We ran r²SCAN+U on EuPdH3 (Pm-3m) and found that its average on-site plus induced spin moment μ$_{s}$ per Eu is 7.09 μB.

When Ni$_{3}$CuN (Pm$\bar{3}$m) is calculated with r2SCAN, the average on-site plus induced spin moment μ$_{s}$ per Ni is 0.34 μB.